Simulation summary

[r2SCAN meta-GGA] BaSrZnAs2 (space group Cmc21) (remark: without LO-TO splitting): maximum zone-center phonon frequency (no LO-TO splitting) = 187 cm^-1
[r2SCAN meta-GGA] weberite-type La3TaO7, -3% uniaxial strain along [010]: maximum first-shell bond length around tantalum = 2.006 angstrom, ⟨ε_⊥⟩ = 0.572 %
[DFT (PBEsol)] Ca3AlN (space group Pm-3m): K_0 = 54 GPa
[DFT (PBEsol)] Zn3Se2Te (space group Imm2), +3% biaxial strain in the (001) plane, other dimensions held: lowest q = 0 optical phonon frequency ν_opt (minus sign if imaginary) = 61.52 cm^-1
[vdW-DF3-opt2] 3R-tantalum carbosulfide: electronic density of states near the Fermi level (within about 0.2 eV) = 0.278 states/eV per atom
[PET-OMat-S (machine-learned potential)] Nb2W2C3 (space group Imm2): polycrystalline shear modulus in the Voigt-Reuss-Hill approximation = 164.4 GPa, Hill-averaged Young's modulus = 412.9 GPa, Voigt-Reuss-Hill Poisson ratio ν_VRH = 0.256, polycrystalline longitudinal sound velocity = 6.585 km s⁻¹, transverse wave speed c_T in a polycrystalline solid = 3.772 km s⁻¹, Debye characteristic temperature from elastic data = 543.4 K
[SevenNet-0+D3(BJ) (machine-learned potential)] Ba4BiSbO8 (space group Cmmm): lowest q = 0 optical phonon frequency ν_opt (minus sign if imaginary) = -80.24 cm^-1
[r²SCAN+D3(BJ)] TiSnPtS6 (space group R3), -1.2% biaxial strain in the (0001) plane (remark: without LO-TO splitting): maximum zone-center phonon frequency (no LO-TO splitting) = 345 cm^-1
[HSE06 hybrid DFT] NiGeO3 (space group R3c), on the lattice of NiSnO3: computed energy gap = 1.80 eV
[PET-MAD-S 1.6 (machine-learned potential)] Ti2BC (space group Amm2): heat of formation = -0.84 eV per atom
[GAM] Ba2Ca2SiGeSe8 (space group Pm) (remark: doubtful): conduction-band effective mass = 0.86 m₀
[r2SCAN meta-GGA] Al6As5Sb (space group P3m1), -1.5% biaxial strain in the (0001) plane (remark: without LO-TO splitting): maximum zone-center phonon frequency (no LO-TO splitting) = 399 cm^-1
[r2SCAN meta-GGA] ZrMn2Ti3Nb3Au3 (space group Cmm2): electronic density of states near the Fermi level (within about 0.4 eV) = 0.856 states/eV per atom, spin polarisation in the vicinity of the Fermi level = -2.21 %, frequency of the highest optical mode at Γ in the computed cell = 247.3 cm^-1, maximum local spin moment = 3.729 Bohr magnetons, ΔE_mix vs. P4mm MnTiNbAu and P4mm ZrTiNbAu = 34.68 meV/atom
[PET-MAD-S 1.6+D3(BJ) (machine-learned potential)] ordered In0.2Ga0.8Sb0.4P0.6 (space group Cm): polycrystalline longitudinal sound velocity = 4.764 km s⁻¹, transverse wave speed c_T in a polycrystalline solid = 2.736 km s⁻¹, Debye characteristic temperature from elastic data = 313.4 K
[DFT (PBEsol)] Ga4BAs5 (space group I-4): heat of formation = -0.21 eV per atom
[HSE12s] 3C-silver, -1% uniaxial strain along [110]: electronic density of states near the Fermi level (within about 0.2 eV) = 0.233 states/eV per atom, ⟨v_F⟩ = 16.20 10⁵ m/s